Calculated properties

Within r²SCAN, an O atom (bonded to 2 In and 1 Zn; 3.92 Å from the defect) at interstitial H (charge -1; as a hydroxyl; nearest metals Ga at 2.3 Å, Ga at 2.3 Å, Zn at 2.4 Å, Zn at 2.5 Å and In at 3.2 Å) in melt-quenched amorphous InGaZnO₄ (quench rate 270 K/ps) (remark: such values missed their lab check; a learned potential made the glass; metals trap two of the electrons, and in HSE06 such forms are almost never as stable as charge +1; includes a lasting rearrangement of the glass) is found to have a quadrupole coupling C_Q of ¹⁷O of -3.38 MHz and a field-gradient asymmetry η of 0.53.